Computed values

formula, case, theory, remark, total electron-impact ionization cross section Q_ion(100 eV) [Å²], total electron-impact ionization cross section Q_ion(200 eV) [Å²], total electron-impact ionization cross section Q_ion(500 eV) [Å²], total electron-impact ionization cross section Q_ion(1000 eV) [Å²]
gaseous ZnEtF, name: ethylfluorozinc, binary-encounter-Bethe (BEB) theory on Hartree-Fock orbitals with an ωB97M-V threshold, not checked against measurements, 8.82, 7.61, 4.92, 3.14
gaseous SnF3, name: tin trifluoride, binary-encounter-Bethe (BEB) theory on Hartree-Fock orbitals with an ωB97M-V threshold, not checked against measurements, 5.69, 5.16, 3.38, 2.14
gaseous Si(O)HBr, name: bromohydridooxosilicon, binary-encounter-Bethe (BEB) theory on Hartree-Fock orbitals with an ωB97M-V threshold, not checked against measurements, 8.05, 6.33, 3.68, 2.22
gaseous RhOF, name: fluorooxorhodium, binary-encounter-Bethe (BEB) theory on Hartree-Fock orbitals with an ωB97M-V threshold, not checked against measurements; Hartree-Fock's electronic state may differ from DFT's, 7.05, 6.26, 4.05, 2.55